compound & space group & system & theory & remark & N(E) within ~0.4 eV of E$_F$ [states/eV per atom] \\
\hline
MgSc2In & P4/mmm & Cd substituting for In, 1 in 8 & DFT (r2SCAN) & doubtful: the average over energy may be far from the value at the Fermi level itself, and can even change the other way & 0.802 \\
ScRh2PtB & P4/mmm & - & r2SCAN+SOC & - & 0.145 \\